DFT results

r2SCAN+SOC gives MoSi2 (space group Pnma) an electronic DOS in a window of about ±0.4 eV centered on the Fermi energy of 0.098 states/eV per atom.
hybrid DFT (HSE06) gives Cd2Zn2RhY (space group Imm2, #44) (remark: doubtful: it includes the strain energy of another functional's geometry) a mixing enthalpy with respect to F-43m YRhZn4 and F-43m YRhCd4 of 33.66 meV/atom.